At the r2SCAN+rVV10 level, the reaction SbH3(g) → SbH2* + H* (dissociative adsorption) at the two atoms of one dimer (bare As and bare As) on c(4×4)β reconstruction of clean GaAs(001) (dimer in the middle position of its block, in-plane cell area 1.28 nm²) (remark: not checked against measurements) shows a ΔE$_{ads}$ before reaction (negative if bound) of -0.32 eV.
According to DD-PBE0 on HSE06 geometries, a substitutional vanadium impurity at the hafnium site in hafnon (HfO$_4$Si) (charge -2, spin 3/2, about C2v symmetry, nucleus: Si with 4 O at 1.60 to 1.64 Å, 3.73 Å from the atom with the most spin, mean of 2 alike) (remark: the isotropic part lacks core polarization) has an isotropic hyperfine interaction with the ²⁹Si nucleus of -5.12 MHz and an A$_{dip}$(²⁹Si) (A∥ = A$_{iso}$ + 2A_dip) of -0.47 MHz.
At the DFT (r2SCAN) level, Si$_2$Ta (space group P6$_2$22) (C40 crystal, stretched in the [10$\bar{1}$0] direction, cell otherwise free to relax) shows a σ$_{true}$ (tension, ε = 1%) of 3.41 GPa, a σ$_{true}$ (tension, ε = 2.5%) of 8.00 GPa, a σ$_{true}$ (tension, ε = 5%) of 14.3 GPa, a σ$_{true}$ (tension, ε = 7.5%) of 19.1 GPa, a σ$_{true}$ (tension, ε = 10%) of 22.5 GPa and a σ$_{true}$ (tension, ε = 12.5%) of 24.7 GPa.
According to DFT (r2SCAN), Ge on Zr's site next to Si on Zr's site in monoclinic ZrO2 (space group P21/c) (charge +1, C1 symmetry, local vibrational mode: the highest of 3, mainly a stretch of O-Si) (remark: its lab check passed, but had no case like this) has a Δω$_{harm}$ (²⁸Si→³⁰Si at defect Si) of -7.5 1/cm and a change in harmonic vibrational frequency on ¹⁸O labelling of one ¹⁶O lying 1.64 Å from the Si of the defect of -30.3 1/cm.
According to RPBE on r2SCAN geometries, rhodium at an interstitial site (Rh$_{\mathrm{i}}$) in B$_2$Ta (space group P6/mmm) (remark: not checked against measurements; it pushes an atom of B off its site) has a heat of solution of Rh from bulk rhodium of 5.34 eV.
According to RPBE on rescaled rev-vdW-DF2 geometries, a single iridium solute atom on a substitutional site 2.2 Å below the (110) surface of tantalum (remark: the same calculation in rev-vdW-DF2 missed its lab check on pure metals) has a substitutional energy of Ir at the Ta site (μ_Ir and μ_Ta from the pure solids) of -1.39 eV and an energy change on moving the impurity to this site from an equivalent site 4.6 Å below the surface of 0.45 eV.
According to optB88-vdW//rev-vdW-DF2, the reaction CHCHNH* → CHCHN* + H* on Al-terminated Ni2Al3(10-11) (remark: the same calculation in rev-vdW-DF2 missed its lab check) has an intrinsic activation energy of the surface step, from the adsorbed reactant of 1.72 eV.
At the r2SCAN+rVV10 on r2SCAN geometries level, an extra Mo atom in amorphous ZrO2 (mean over cells' lowest sites) (remark: not checked against measurements; a learned potential made the glass; an electronic state is unsure; charge or spin leaves the guest in some cells) shows a transition level ε(2+/0) measured from the VBM of 3.22 eV.